First-principles data

PBEsol on rescaled r2SCAN geometries gives a freestanding 0.47-nm-thick (10-10)-oriented thin film of Ru [P63/mmc, no. 194] (4 atomic planes, both surfaces ending in Ru 0.78 Å above the adjacent plane as cut) (remark: not checked against measurements) an energy ΔE above the bulk crystalline phase (T = 0 K) of 1.155 eV per atom and a (E − E_bulk)/A at 0 K (A the nominal surface area) of 3.24 J/m². optB88-vdW//rev-vdW-DF2 predicts that flake-C13 adsorbed on Mo(321) (flake-C13: three fused rings of six bare carbon atoms, around one that they share) (remark: the same calculation in rev-vdW-DF2 missed its lab check) has a ΔE_form (ref. CH4(g) and H2(g)) of 17.38 eV.